Computed values

| Compound | Symmetry | Case | Functional | Distance from the Mo atom to its nearest neighbour, S (charge +1) [Å] | Displacement of the Mo atom from the lattice site (charge +1) [Å] | Distance from the Mo atom to its nearest neighbour, S (charge 0) [Å] | Displacement of the Mo atom from the lattice site (charge 0) [Å] | Distance from the Mo atom to its nearest neighbour, S (charge -1) [Å] | Displacement of the Mo atom from the lattice site (charge -1) [Å] |
|---|---|---|---|---|---|---|---|---|---|
| Ge4SeS3 | P-1, #2 | Mo substitutional on Ge (Mo_Ge), ordered alloy, Wyckoff position 2i, coordinated by 3 S at an average distance of 2.44 Å | r2SCAN+rVV10 | 2.43 | 0.76 | 2.45 | 0.82 | 2.44 | 0.88 |